Computed values

SevenNet-0 (machine-learned potential) run on K2HgSe (space group Fm-3m) finished: cell volume per atom = 32.7 Å3/atom